Calculated properties

According to RPBE-D3//r2SCAN+rVV10, aniline adsorbed on fluorinated α-Al2O3(1-102), with 8.2 terminal F and 8.2 bridging F per nm² (molecular adsorption, coverage 0.82 nm⁻²) (remark: not checked against measurements; the surface is metastable, as it has a lower form; a bond of the surface opens) has an E_ads (negative for stable adsorption) of -2.10 eV. At the HSE06 level, a substitutional Se impurity at the O site in monoclinic HfO2 [P21/c, monoclinic] (charge -1, spin 1/2, on the O site with 3 Hf at a mean 2.08 Å, about C1 symmetry, nucleus: Hf with 7 O at 2.04 to 2.26 Å, 6.71 Å from the atom with the most spin) (remark: hardly checked against measurements for such a metal; the orbital term is left out, and may be large; the isotropic part lacks core polarization) shows a ¹⁷⁷Hf principal hyperfine coupling constant (smallest in magnitude) of 6.92 MHz, a ¹⁷⁷Hf principal hyperfine coupling constant (middle by magnitude) of 6.98 MHz and a largest-magnitude principal value of the ¹⁷⁷Hf hyperfine tensor of 7.18 MHz. According to rev-vdW-DF2, CH2CCH(ads) on (Al,Rh)-terminated RhAl(110) with Al(CH3)(ads) already present at 5.9 nm⁻² (slab area 1.01 × 10⁻¹⁴ cm² per cell) (remark: this method missed its lab check on clean surfaces; an adsorbed state may be short-lived) has a formation energy ΔEf with respect to gaseous CH4 and H2 of 5.11 eV and a ΔΔE_ads vs. clean surface (positive = weaker binding) of 1.82 eV. According to optB88-vdW on rev-vdW-DF2 geometries, an ordered monolayer of the phosphonic acid C4H11O3P (R-PO(OH)2 → RPO3H* + ½ H2, R = butyl) on bare Ta(110) (3.72 molecules per nm², 2 per cell) (remark: this kind of calculation missed its lab check; such changes were mostly too negative; noisy by about 0.05 eV) has a work function change upon coating of -2.73 eV. According to DD-PBE0 on r2SCAN geometries, an extra Ge atom in amorphous sp²-bonded BN (Fermi level at mid-gap) (remark: not checked against measurements; the glass is a bond-switching model; no lower charge was tried; the guest binds to a flaw of the glass in some cells) has a lowest-energy charge state of 0.00 e. At the HISS level, a vacancy of O next to a vacancy of O in α-quartz SiO2 [P3221] (net spin 0 μB at charge +2 and 1 μB at charge +1) (remark: one charge is never the lowest (negative U); an unsure charge correction) shows a generalised configuration coordinate offset ΔQ between the +2 and +1 charge states of 3.22 amu^½ Å and a maximum displacement of any atom between the q = +2 and q = +1 geometries of 0.53 Å. At the r2SCAN level, near-interfacial V_O defect containing 2 added F atoms, a-HfO2 on a-InGaZnO4 (a-InGaZnO4 side of interface 2, d = 2.0 Å) (remark: one site in one model; a metastable level in HSE06; the glass itself may hold the carrier; the defect moves or rebonds away from this site; involves a charge at which the stack's own anions bond to each other; the same calculation in HSE06 missed its lab check) shows an ε(+2/+1) − E_VBM, a-InGaZnO4 of 0.90 eV. At the rev-vdW-DF2 on r2SCAN+rVV10 geometries level, the reaction In-O + NH3 → In-NH2 + H-O of one molecule with one In-O bond in amorphous phase of In2O3 (one 2.15 Å bond taken as a low-product site, its attacked In bound to 6 O and its leaving O bound to 4 In at 95°, 103° and 124° to the bond) (remark: barely checked against measurements; a learned potential made the glass; other bonds change too; probably about 0.2 eV too low, to judge by coupled cluster on molecules; the search is unsure in glasses with a metal; leaves out any barrier to the bond's final parting) shows a relative TS energy ΔETS (w.r.t. the gas-phase reactant and guest-free glass) of 2.05 eV and a barrier to reaction from the molecule's energetically most favourable state beside the bond of 0.89 eV. According to LAK on r2SCAN geometries, a Ga atom (with a share of the trapped electrons; neighbours O at 1.88, 1.89 and 1.93 Å; nearest metal Ga at 2.56 Å; 1.48 Å from the defect) at an O vacancy with one H 2.8 Å away (charge -1; as H on metal; the missing O was bonded to 2 Ga and 2 Zn; the metals nearest to the vacant site are Ga at 1.5 Å, Ga at 1.6 Å, Zn at 2.5 Å, Zn at 2.8 Å and Ga at 3.6 Å) in low-density amorphous InGaZnO4 (5.24 g/cm³) (remark: such values missed their lab check; a learned potential made the glass; metals trap two of the electrons, and in HSE06 such forms are almost never as stable as charge +1) has a ⁷¹Ga quadrupole coupling constant (C_Q) of 22.1 MHz and an asymmetry parameter of the nuclear quadrupole interaction of 0.85. According to r2SCAN, Cl in an interstitial position in CoSi (cobalt silicide) [P213, cubic] (preferred site, Cl with 2 Co and 2 Si as neighbors, host Si displaced from regular lattice positions) has a shortest Cl-Co interatomic distance of 1.95 Å, a shortest Cl-Si interatomic distance of 2.06 Å and an off-center displacement of Cl from the vacancy at the nearest ideal Si site of 1.30 Å. At the transition-state theory on HSE06-D3(BJ)//r2SCAN+rVV10 level, the etch step (*NH)2(*O)SiF + H2O(g) → (*NH)2SiF(OH) + *OH (H2O breaking the Si-O back bond) on amorphous Si2N2O with 1.7 × 10¹⁴ NH2/cm², 3.4 × 10¹⁴ OH/cm² and 3.4 × 10¹⁴ NH/cm² (site: Si, initial bonds (Å): F 1.59, O 1.64, N 1.69, N 1.71, bond broken: 1.64 Å, cell area: 1.18 nm²) (remark: r2SCAN+rVV10 missed its lab check on barriers; a lower path may exist; its edge-sharing tetrahedra may be unusually reactive; one patch of a glass that a learned potential made; one site of one small amorphous model; the surface is metastable, as it has a lower form) shows a log₁₀ of the barrier-crossing rate (s⁻¹ per free site) from the gas phase at 25 °C and 1 Torr of -22.9, a log₁₀ of the barrier-crossing rate (s⁻¹ per free site) from the gas phase at 250 °C and 1 Torr of -12.1, a log₁₀ of the barrier-crossing rate (s⁻¹ per free site) from the gas phase at 600 °C and 1 Torr of -6.3, a common logarithm of the rate coefficient in s⁻¹ for crossing the barrier from the adsorbed state at 25 °C of -19.9, a common logarithm of the rate coefficient in s⁻¹ for crossing the barrier from the adsorbed state at 250 °C of -5.9 and a common logarithm of the rate coefficient in s⁻¹ for crossing the barrier from the adsorbed state at 600 °C of 1.6. At the rev-vdW-DF2 level, the CH3CH + O → CH3C + OH reaction with all species adsorbed on Ir(100) (remark: this method missed its lab check; a lower minimum lies just before the saddle) shows an Ea relative to separately adsorbed reactants of 0.37 eV. At the r2SCAN molecular dynamics level, one impact of a neutral 25 eV Ar atom on Si(111), with one H on each top Si atom, after 5.2 exchanges per nm² of H for F (incident along the normal, on a line that passes 1.28 Å from F 1.6 Å above the top and 1.25 Å from Si 0.1 Å below the top, slab at 0 K, depths below the host's highest atom, negative above it) (remark: one trajectory, not a mean) shows a distance between the projectile and the closest atom at time 32.6 fs of 2.38 Å, a distance between the projectile and the closest atom at time 39.9 fs of 2.36 Å, a distance between the projectile and the closest atom at time 87.9 fs of 2.49 Å, a distance between the projectile and the closest atom at time 227.4 fs of 2.42 Å, a distance between the projectile and the closest atom at time 336.9 fs of 2.52 Å and a distance between the projectile and the closest atom at time 498.9 fs of 2.47 Å. According to HSE06 on r2SCAN+rVV10 geometries, polar orthorhombic ZrO2 (space group 29) with a cation-site Ti fraction of 12.5% (uniform cation-plane-crossing switching path through Pbcm (oxygen crosses), (001) film, ε_biax = 0%, one quasirandom Zr28Ti4O64 cell) (remark: not checked against measurements) has a switching barrier Eb of 142.5 meV per formula unit. According to r2SCAN+rVV10, the reaction Al-O + HBr → Al-Br + H-O of one molecule with one Al-O bond in amorphous Al3O3N (at one 1.76 Å bond picked as typical, with the attacked Al bonded to 2 O and 2 N, and the leaving O to 3 Al at angles of 93° and 137° to the bond) (remark: this method missed its lab check on reaction energies; a learned potential made the glass; other bonds change too; the search is unsure in glasses with a metal; the attacked bond doesn't fully break) has a reaction energy relative to the gas-phase molecule and the pristine glass (negative = exothermic) of 2.97 eV. According to r2SCAN, monoclinic ZrO2 (P21/c) (lattice-matched to the polar phase's (101) plane under +1% biaxial strain, in its own preferred orientation by energy) (remark: not checked against measurements) has a computed VBM–CBM gap of 4.45 eV. At the HSE06 ΔSCF level, an O atom (bonded to 1 H at 0.98 Å and 1 Si at 1.64 Å with an angle of 112°; bonded to the added H; 1.5 Å into the amorphous SiO2 from the interface) at an O vacancy with added H (charge -1; 0.8 Å into the amorphous SiO2 from the interface) in a stack of SiO2 on a 4H-SiC(11-20) substrate (remark: atoms' shifts narrowly missed their lab check; one small model of the interface; its carriers may lie in a trap of the stack's own; the passivant doesn't stay bonded at the defect) shows an O 1s core-electron binding energy shift (ΔCEBE), zeroed at the interior average of the amorphous SiO2 film without the defect of -2.20 eV. According to r2SCAN, an In atom (neighbours O at 2.10, 2.19, 2.21 and 2.24 Å; H at 1.74 Å; nearest metal In at 3.33 Å; 1.74 Å from the defect) at an O vacancy holding two H (charge 0; as two H on metals; the missing O was bonded to 1 In and 2 Ga; nearest metals Ga at 2.0 Å, Ga at 2.2 Å, In at 2.7 Å, In at 3.4 Å and In at 3.6 Å) in amorphous In-Ga-Zn oxide (In:Ga:Zn = 3:1:1) (remark: such values missed their lab check, which had only other elements; a learned potential made the glass) has an indium-115 quadrupolar coupling C_Q of -229 MHz and an asymmetry parameter of the nuclear quadrupole interaction of 0.84. At the r2SCAN level, Cl at a vacancy of Al near Al on Sc's site in ScAl [Pm-3m] (remark: not checked against measurements; may depend on the cell's size) shows a formation energy referenced to Cl substituting for Sc of -0.22 eV. At the binary-encounter-Bethe (BEB) theory on G0W0 levels//ωB97X-D3(BJ) level, gaseous V(NMe2)3 (name: tris(dimethylamido)vanadium) (remark: not checked against measurements) shows a total electron-impact ionization cross section at 50 eV of 29.9 Å², a total electron-impact ionization cross section at 70 eV of 31.5 Å², a total electron-impact ionization cross section at 100 eV of 30.7 Å², a total electron-impact ionization cross section at 200 eV of 24.4 Å², a total electron-impact ionization cross section at 500 eV of 14.4 Å² and a total electron-impact ionization cross section at 1000 eV of 8.75 Å². According to r2SCAN on r2SCAN+rVV10 geometries, Cl-doped 2H-WSe2 (P63/mmc) with 1% of Se sites substituted (3.2×10²⁰ cm⁻³) (bulk layered host at its undoped r2SCAN+rVV10 lattice constants, regularly spaced neutral dopants, without spin-orbit effects) (remark: not checked against measurements) has an EF − EC (undoped host with the same number of electrons in jellium) of 0.100 eV. At the optB88-vdW//rev-vdW-DF2 level, the reaction SiCl4* → SiCl3* + Cl* on Si-terminated Mo3Si(110) precovered with 5.9 I per nm² (1.35 nm² cell) (remark: the same calculation in rev-vdW-DF2 missed its lab check on clean surfaces' barriers; the layer rearranges into a higher form than its reference, and a lower one may exist; DFT didn't follow the whole path) shows a barrier height from the adsorbed reactant to the transition state of 2.70 eV and a TS energy vs. gas-phase reactant of 2.27 eV. At the ωB97M-V/SMD//B3LYP-D4 with no outer waters level, aqueous [Mn(SO4)(H2O)5]⁺ (octahedral, quintet, ligand bound by 1 sulfuryl O; ligand, in any protonation state: sulfate) shows a Wiberg bond order from Mn to the ligand's sulfuryl O of 0.63, a lowest Mn–OH2 Wiberg bond index of 0.18 and a max. WBI(Mn–OH2) of 0.31. According to binary-encounter-Bethe (BEB) theory on G0W0 levels//ωB97X-D3(BJ), gaseous CF3NF2 (name: pentafluoromethylamine) (remark: not checked against measurements) has a Maxwell-averaged electron ionisation rate coefficient ⟨σv⟩ at Te = 2 eV of 1.9e-17 m³/s, a Maxwell-averaged electron ionisation rate coefficient ⟨σv⟩ at Te = 3 eV of 3e-16 m³/s, a Maxwell-averaged electron ionisation rate coefficient ⟨σv⟩ at Te = 5 eV of 3.6e-15 m³/s and a Maxwell-averaged electron ionisation rate coefficient ⟨σv⟩ at Te = 10 eV of 3.2e-14 m³/s. According to r2SCAN, Ni_Si at the C-core 90° Shockley partial in the basal plane of SiC [P63mc, hexagonal] (4H polytype, Burgers vector 1/3⟨1-100⟩, line along ⟨11-20⟩, glide plane (0001), core structure: glide set, with the single-period reconstruction, one defect per 12.3 Å of line) (remark: this method missed its lab check in Si) has a dislocation binding energy with the Fermi level at the middle of the band gap, positive if attractive, defect charge -1 in the bulk and 0 at the dislocation core of 0.86 eV, a defect–dislocation binding energy for q = +1, positive for attraction of 1.54 eV, a defect–dislocation binding energy for q = 0, positive for attraction of 1.40 eV, a defect–dislocation binding energy for q = -1, positive for attraction of 0.67 eV and a defect–dislocation binding energy for q = -2, positive for attraction of 0.76 eV. According to r2SCAN+rVV10 on r2SCAN geometries, (111) cleavage through a layer of substitutional Al on Cu sites in Cu [Fm-3m, cubic] (Al areal density 18.09 nm⁻², i.e. 1 per 2D primitive cell, uncharged cell, interlayer spacing 2.06 Å at the cut) (remark: the same calculation in r2SCAN missed its lab check) has a segregation energy per Al atom from the bulk to the relaxed fracture surface (negative for an embrittler) of -0.25 eV and a relative change in relaxed cleavage energy compared with the pristine crystal of -19.3 %. According to DD-RSH-CAM, Co in an interstitial position in zircon-type HfSiO4 has a distance between Co and its nearest neighbor O in the -3 charge state of 2.00 Å. According to ωB97X-D3(BJ), the gas-phase conversion of Ta(CH3)Cl4 to TaCl5 via protonolysis by HCl with release of CH4 has an activation entropy at 298 K and 1 bar relative to the separated reactants on the singlet surface of -157.0 J/(mol K) and a ΔZPE‡ (singlet, relative to separated reactants) of 3.0 kJ/mol. At the r2SCAN+rVV10 level, the etch step (*Ge)(*GeH)2GeF + HF(g) + HF(g) → (*GeH)2GeF2 + *GeH + HF(g) (HF breaking the Ge-Ge back bond, with a second HF as the proton's relay) on H-terminated Ge(110) (one H per surface Ge atom) (simulation box with 1.36 nm² in-plane area) (remark: not checked against measurements) shows a ΔE_ads of the co-adsorbed reactant pair (negative if favorable) of -0.93 eV, an overall reaction energy (isolated reactants to isolated products) of -0.05 eV, a reaction energy before product desorption (relative to isolated reactants) of -0.45 eV and an E_des of the gaseous product of 0.40 eV. According to RPBE//rev-vdW-DF2, the reaction 3 MoO2Br2(g) + 8 NH3(g) → MoN(s) + 2 MoOBr3(g) + 8 H2(g) + 7/2 N2(g) + 4 H2O(g) (remark: this method missed its lab check, putting depositions too far uphill) has a ΔE_rxn (electronic) of 6.79 eV, a reaction Gibbs energy at 200 °C with all gaseous species at partial pressures of 1 bar of 1.25 eV, a reaction Gibbs energy at 300 °C with all gaseous species at partial pressures of 1 bar of 0.46 eV and a reaction Gibbs energy at 400 °C with all gaseous species at partial pressures of 1 bar of -0.36 eV. According to r2SCAN, a Zn atom (bonded to 4 O; 2.50 Å from the defect) at interstitial H (charge +1; as a hydroxyl; nearest metals Zn at 2.5 Å, Zn at 2.5 Å, Zn at 2.6 Å, In at 2.7 Å and In at 3.2 Å) in amorphous phase of In-Ga-Zn-O with 2:1:3 cation stoichiometry (remark: such values missed their lab check; a learned potential made the glass; includes a lasting rearrangement of the glass) has a ⁶⁷Zn NMR quadrupolar coupling parameter C_Q of 24.5 MHz and an asymmetry parameter of the nuclear quadrupole interaction of 0.39. At the HSE06 on r2SCAN geometries level, an In atom (bonded to 6 O; 4.00 Å from the defect) at an O vacancy with one H 3.2 Å away (charge -1; as H on metal; the missing O was bonded to 4 Zn; the metals nearest to the vacant site are Zn at 1.5 Å, Zn at 1.6 Å, Zn at 2.0 Å, Zn at 2.7 Å and Zn at 3.2 Å) in amorphous In-Zn oxide (In:Zn = 1:3) (remark: such values missed their lab check, which had only other elements; a learned potential made the glass; it may ionize in a larger cell; metals trap two of the electrons, and in HSE06 such forms are almost never as stable as charge +1) shows an indium-115 quadrupolar coupling C_Q of -163 MHz.